According to r2SCAN, Hf₂IrNb (No. 123) has an electrons per atom (filled shells, Hf 5d) of 3.0, a band centre from the Fermi level (filled shells, Hf 5d) of -2.36 eV, an electrons per atom (filled shells, Nb 4d) of 4.3, a band centre from the Fermi level (filled shells, Nb 4d) of -1.53 eV, an electrons per atom (filled shells, Ir 5d) of 7.9 and a band centre from the Fermi level (filled shells, Ir 5d) of -3.38 eV.